Calculated properties

formula & space group & case & theory & remark & result \\
\hline
Cd5HgSe6 & P31m & - & HSE06 & - & computed widest gap near the Fermi level 1.304 eV; computed gap between filled and empty levels 1.304 eV \\
AgCu$_{3}$ intermetallic & P4/nmm, no. 129 & (001) facet, t$_{film}$ = 13.7 Å & vdW-DF3-opt2 & - & computed band gap 0.00 eV \\
copper silicide Cu$_{8}$Si & I4/mmm, no. 139 & (110) facet, t$_{film}$ = 16.0 Å & PBEsol & - & work function 4.64 eV \\
Bi$_{2}$Si$_{3}$O$_{9}$ & P6$_{3}$/m, no. 176 & - & LDA & - & computed widest gap near the Fermi level 3.584 eV; computed gap between filled and empty levels 3.584 eV \\
Ba6PtS5 & C2/m & (010) surface, 13.4 Å film & HSE12s+SOC & - & computed band gap 2.63 eV \\
Mn$_{4}$Al$_{3}$Zn intermetallic & I4/mmm, no. 139 & - & MACE-MPA-0 (machine-learned potential) & - & formation energy -0.22 eV per atom \\
Cs2KNiF6 & Fm-3m & (110) surface, 9.4 Å film & PBEsol & doubtful: the cell isn't fully relaxed & surface energy 0.32 J/m² \\
yttrium aluminum oxide YAl$_{3}$O$_{6}$ & C2/c, no. 15 & (001) facet, t$_{film}$ = 10.2 Å & LDA & doubtful: it includes the strain energy of another functional's geometry & surface energy 1.67 J/m² \\
GeAsSe & - & P incorporated on the As sublattice in a sheet, 1 of 12 replaced & HSE06 & - & ionization potential 5.37 eV \\
La$_{3}$Pt$_{3}$Ni intermetallic & Imm2, no. 44 & - & PBEsol & - & formation energy -0.90 eV per atom \\
Ca$_{3}$Mg$_{2}$Al$_{7}$ intermetallic & C2/m, no. 12 & - & OFR2 & - & density of states within about 0.4 eV of the Fermi level 0.412 states/eV per atom \\
barium strontium chromium fluoride BaSr$_{2}$CrF$_{8}$ & P-1, no. 2 & - & MS1 & - & net magnetic moment 0.33 μB per atom \\
BaMgGa$_{4}$ intermetallic & P6/mmm, no. 191 & - & HSE06 & - & density of states within about 0.4 eV of the Fermi level 0.382 states/eV per atom \\
Zr2Ge & I4/mmm & (100) surface, 3.9 Å film & optPBE-vdW & - & density of states within about 0.2 eV of the Fermi level 1.456 states/eV per atom \\
strontium magnesium arsenide SrMg$_{2}$As$_{2}$ & P-3m1, no. 164 & (10-11) facet, t$_{film}$ = 16.9 Å & rSCAN & doubtful: it includes the strain energy of another functional's geometry & surface energy 0.55 J/m² \\
pyrite-type GeN$_{2}$ & - & As incorporated on the N sublattice, 1 of 16 replaced & r2SCANh & - & computed widest gap near the Fermi level 2.338 eV; computed gap between filled and empty levels 2.338 eV \\
tantalum molybdenum oxide TaMoO$_{4}$ & I4$_{1}$md, no. 109 & (100) facet, t$_{film}$ = 10.3 Å & mBEEF & - & work function 4.47 eV \\
CoSn$_{4}$ intermetallic & Ccce, no. 68 & (010) facet, t$_{film}$ = 11.5 Å & HSE06 & doubtful & density of states within about 0.2 eV of the Fermi level 0.375 states/eV per atom \\
indium selenide In$_{3}$Se & R-3m, no. 166 & - & PET-OMat-S (machine-learned potential) & - & volume 28.4 Å³ per atom \\
hafnium titanium nitride Hf$_{3}$Ti$_{4}$N$_{7}$ & R-3m, no. 166 & Pb incorporated on the Hf sublattice (site 2 of 2), dopant: Pb, 11.1% & PBEsol & - & density of states within about 0.4 eV of the Fermi level 0.364 states/eV per atom \\
ZrNiAuAl intermetallic & P-6m2, no. 187 & Pd incorporated on the Ni sublattice, 1 of 8 replaced & HSE06 & - & density of states within about 0.4 eV of the Fermi level 0.335 states/eV per atom \\
iridium palladium silicide Ir$_{2}$PdSi$_{2}$ & P4/mbm, no. 127 & neutral Si vacancy, 40-atom supercell, elemental reference states & r2SCAN+SOC & doubtful: it includes the strain energy of another functional's geometry & formation energy 2.13 eV \\
BiNbO$_{4}$ (bismuth orthoniobate) & I4$_{1}$/a, no. 88 & neutral Nb vacancy, 24-atom supercell, elemental reference states & SevenNet-l3i5 (machine-learned potential) & - & formation energy 13.44 eV \\
V2CuGa & P21/m & - & r2SCAN+D3(BJ) & - & computed band gap 0.00 eV \\
ordered GeSe$_{0.5}$Te$_{0.5}$ & R3m, no. 160 & two-dimensional crystal, 1L nanosheet & HSEsol & - & computed smallest direct gap 1.623 eV \\
Te$_{4}$O$_{9}$ & R-3, no. 148 & Au incorporated on the Te sublattice (6-fold site), 1 of 8 replaced & rev-vdW-DF2 & - & substitution energy 5.53 eV \\
Cu3Ge & P63/mmc & (10-11) surface, 12.2 Å film & LDA (VWN) & - & density of states within about 0.2 eV of the Fermi level 0.314 states/eV per atom \\
MnAgCuAl intermetallic & F-43m, no. 216 & - & PBEsol & - & lattice constant a 6.084 Å; density 7.472 g/cm³; mean distance to the nearest neighbour 2.634 Å; mean distance from Ag to its 8 nearest neighbours 2.634 Å \\
sodium magnesium antimonide NaMgSb & P4/nmm, no. 129 & (001) facet, t$_{film}$ = 7.6 Å & r2SCAN+D4 & - & computed band gap 1.77 eV \\
barium strontium chloride Ba$_{2}$SrCl$_{6}$ & Immm, no. 71 & - & HSE06 & - & computed smallest direct gap 6.795 eV \\
CaScGa & P4/nmm & neutral Ca vacancy, 24-atom cell & HISS & - & density of states within about 0.4 eV of the Fermi level 0.619 states/eV per atom \\
yttrium aluminum nitride Y$_{3}$AlN & Pm-3m, no. 221 & - & optB88-vdW & - & density of states within about 0.4 eV of the Fermi level 0.386 states/eV per atom \\